Calculated properties

rev-vdW-DF2 run on CF2O(ads) → CF2(ads) + O(ads) on the Rh(100) surface finished: transition-state O–C bond length for the bond being broken = 2.04 Å, magnitude of the imaginary frequency at the transition state in the rigid-slab approximation = 381 cm^-1, net Bader charge of the adsorbate at the transition state = -0.76 e, ΔE_ZPE‡ for the forward reaction = -0.04 eV